r²SCAN+U+rVV10 gives orthorhombic CoMoTeO6 (space group P2_12_12, no. 18) a calculated density of 5.44 g/cm3 and an energy relative to competing phases of 12 meV per atom.
r²SCAN+rVV10 predicts that monoclinic ordered CdAs0.5P0.5 (space group P2_1/c, no. 14) has a calculated density of 6.14 g/cm3, an energy relative to competing phases of 29 meV per atom and a cohesive energy Ec of 2.45 eV atom⁻¹.